Calculated properties

When Zr4N3 in No. 160 (+1.6% biaxial strain in the (0001) plane) is calculated with DFT-r2SCAN, the volume is 14.2 Å³ per atom.

We ran DFT-HSE06 on Co4NiGe2 in No. 166 (+1.5% biaxial strain in the (0001) plane) and found that its magnetic moment is 0.94 μB per atom.

When TaGe in No. 194 is calculated with TPSS, the calculated band gap is 0.00 eV.

We ran M06-HF on C6H4ClNO in No. 4 (at 1.5 GPa) and found that its calculated band gap is 9.12 eV.

When SmSb2O4Cl in No. 123 is calculated with SevenNet-l3i5 (machine-learned potential) (remark: without LO-TO splitting), the highest zone-center phonon is 510 cm⁻¹.

We ran DFT-r2SCAN on CuAgSbO3 in Pc (at 5 GPa) and found that its calculated band gap is 1.39 eV.

When NbZr5C5 in No. 12 (+1.5% uniaxial strain along [001], other dimensions held) is calculated with DFT-r2SCAN, the density of states within about 0.4 eV of the Fermi level is 0.317 states/eV per atom, the energy relative to the unstrained cell is 3.792 meV/atom and the uniaxial stress, positive in tension is 5.793 GPa.

When Na4TiVF10 in C2/m is calculated with MACE-MPA-0 (machine-learned potential), the lowest optical phonon at the zone centre (negative if imaginary) is 49.22 cm⁻¹.

When PdSe in P63/mmc is calculated with DFT-PBEsol, the density of states within about 0.2 eV of the Fermi level is 0.485 states/eV per atom, the mean Fermi velocity is 4.694 10⁵ m/s, the shear modulus (Hill average) is 13.57 GPa, the Young's modulus (Hill average) is 39.38 GPa, the elastic constant C11 is 147.8 GPa and the elastic constant C12 is 136.3 GPa.

When AlZnCuSc in No. 216 is calculated with DFT-HSE06, the formation energy is -0.40 eV per atom.

We ran rev-vdW-DF2 on VAg3 in Pm-3m (remark: doubtful: it includes the strain energy of another functional's geometry) and found that its formation energy is 0.36 eV per atom.

We ran DFT-PBEsol on Mn2HgCdS4 in No. 121 and found that its largest spin moment on one atom is 4.145 μB.

When ZrTiN2 in No. 12 (on the lattice of HfZrN2) is calculated with DFT-PBEsol, the density of states within about 0.4 eV of the Fermi level is 0.430 states/eV per atom.

We ran DFT-PBEsol on Ni3CoNb4Si4 in No. 6 and found that its volume is 13.2 Å³ per atom.

We ran DFT-PBEsol on V4MgCaO10 in No. 38 and found that its volume is 13.3 Å³ per atom.

We ran PET-OMat-S (machine-learned potential) on In2Cu2MgS5 in No. 1 (P1 order) and found that its transverse speed of sound in a polycrystal is 2.373 km/s and its elastic Debye temperature is 282.5 K.

We ran rev-vdW-DF2 on Ge6SnSe8 in No. 148 (+3.6% shear strain between [1-100] and [0001]) (remark: doubtful: the gap is so narrow that the bands may be inverted) and found that its electron effective mass is 0.80 electron masses.

When Ti2In2O7 in No. 12 (-2% biaxial strain in the (001) plane) is calculated with DFT-HSE06, the calculated smallest direct gap is 4.957 eV, the energy relative to the unstrained cell is 8.379 meV/atom and the mean in-plane stress, positive in tension is -4.667 GPa.

When Pt2VSnSe8 in No. 10 is calculated with DFT-r2SCAN, the density of states within about 0.4 eV of the Fermi level is 0.291 states/eV per atom, the spin polarisation near the Fermi level is 43.91 % and the largest spin moment on one atom is 1.622 μB.

We ran SevenNet-l3i5 (machine-learned potential) on Ti2ZrNbO8 in No. 89 and found that its formation energy is -2.88 eV per atom.

When AlSBr in No. 156 is calculated with r2SCAN0, the calculated band gap is 4.68 eV.

When Au3Cu7 in C2/m is calculated with DFT-PBEsol, the density of states within about 0.2 eV of the Fermi level is 0.284 states/eV per atom.

We ran DFT (LDA) on IrCo3 in P-6m2 (remark: not the ground state) and found that its magnetic moment is 1.13 μB per atom.

When Pd3C in P6322 is calculated with DFT-HSE06, the calculated band gap is 0.00 eV.